{"compound": "unsupported (101) nanosheet comprising 6 cationic layers of orthorhombic Pca21-Hf0.5Zr0.5O2", "system": "polar axis along c, alternating Hf and Zr planes, 1 OH⁻ adsorbed on the positive surface and 1 H⁺ on the negative surface per 37 Å² cell", "method": "HSE06 on r²SCAN+rVV10 geometries", "remark": "not checked against measurements; the bare film is only metastable; sensitive to the arrangement of H", "change in ionisation energy from the bare film (from the bulk band edge, mean of both faces) [eV]": -0.78}
{"compound": "unsupported (011) nanosheet comprising 8 cationic layers of orthorhombic Pca21-HfO2", "system": "polar c axis, coverage of 1 HCl per 37 Å² on each face", "method": "r²SCAN+rVV10", "remark": "not checked against measurements; the bare film is only metastable; it may have no barrier to the lower form; sensitive to the arrangement of H; only metastable", "change in ionisation energy from the bare film (from the bulk band edge, mean of both faces) [eV]": 2.02}